Simulation summary

* Ba2RuO2Se2 in C2/m: r2SCAN and HSE06 vibrational frequency with the highest IR intensity 503 1/cm, integrated intensity of the strongest infrared absorption band 2303 km/mol, infrared intensity sum 4545 km/mol, maximum polar LO phonon wavenumber 632 1/cm
* ZnRh2Te4 in Fd-3m: r2SCAN and r2SCAN+rVV10 εs 18.9
* Sr2MgPtO6 in R-3: DFT (r2SCAN) density of states at the Fermi level with spin-orbit coupling 0.39 per eV per atom
* Tl5Se2Br in I4/mcm: r2SCAN+rVV10 ω_max 139 1/cm, highest zone-center longitudinal optical phonon frequency 134 1/cm
* SrAu2SnS4 in I222, mobile electrons: r2SCAN + SOC thermoelectric power at 900 K and a carrier density of 1e+18 cm⁻³ -529 uV/K, thermoelectric power at 900 K and a carrier density of 1e+19 cm⁻³ -342 uV/K, thermoelectric power at 900 K and a carrier density of 1e+20 cm⁻³ -165 uV/K, thermoelectric power at 900 K and a carrier density of 1e+21 cm⁻³ -68 uV/K
* Mn3Ni in P63/mmc: DFT (r2SCAN) average on-site harmonic force constant for manganese 126 N/m, average on-site harmonic force constant for nickel 113 N/m
* SnGeTe2 in R3m, hole carriers: r2SCAN + SOC (remark: The undoped crystal's own electrons and holes change the coefficient by 10 μV/K or more up to 10¹⁹ per cm³ at 300 K, up to 10²⁰ at 600 K and up to 10²⁰ at 900 K, and the second set's often at heavier doping and lower temperature too. Those values, of which some even have their sign reversed, hang on the overlap, and on giving electrons and holes the same relaxation time. r2SCAN can close a real gap. HSE06 gives these bands a gap of 0.05 eV) thermoelectric power at 300 K and a carrier density of 1e+18 cm⁻³ -54 uV/K, thermoelectric power at 300 K and a carrier density of 1e+19 cm⁻³ -28 uV/K, thermoelectric power at 300 K and a carrier density of 1e+20 cm⁻³ 53 uV/K, thermoelectric power at 300 K and a carrier density of 1e+21 cm⁻³ 18 uV/K
* SrCrO4 in I41/a, holes: HSE06 + SOC thermoelectric power at 900 K and a carrier density of 1e+18 cm⁻³ 858 uV/K, thermoelectric power at 900 K and a carrier density of 1e+19 cm⁻³ 659 uV/K, thermoelectric power at 900 K and a carrier density of 1e+20 cm⁻³ 461 uV/K, thermoelectric power at 900 K and a carrier density of 1e+21 cm⁻³ 265 uV/K